First-principles data

1. low-density non-crystalline InGaZnO4 (mass density 5.24 g/cm³), O atom (bonded to 1 In and 2 Ga; 2.91 Å from the defect) at interstitial H (charge -1; as H on metal; nearest metals Ga at 1.6 Å, Zn at 1.7 Å, In at 3.3 Å, Ga at 3.4 Å and In at 3.4 Å): HSE06 on r²SCAN geometries (remark: such values missed their lab check; a learned potential made the glass; usually not the lowest form at this charge) C_Q(¹⁷O) 4.91 MHz